Calculated properties

| Formula | System | Theory | Remark | Bader charge of the attacked P [e] | Bader charge of the leaving O [e] | Bader charge of the molecule's S [e] | Bader charge of the transferred H [e] |
|---|---|---|---|---|---|---|---|
| B- and P-doped silica glass with B:P:Si = 3:2:14 (simulated as Si28B6P4O75) | reaction P-O + H2S → P-SH + H-O of one molecule with one P-O bond, in the pre-reaction complex at a representative 1.57 Å P–O bond, attacked P coordinated by 4 O, leaving O by 1 P and 1 Si at 123° to the bond | r²SCAN+rVV10 | the glass is a bond-switching model | 3.77 | -1.60 | 0.07 | -0.05 |